Computed values

| crystal | symmetry | functional | density of states N(E) averaged over approximately EF ± 0.4 eV [states/eV per atom] |
|---|---|---|---|
| Ta₂NbTe₄ | Pm | SCAN | 0.392 |
| Sc6PtCu5 | Cmmm | WC | 0.765 |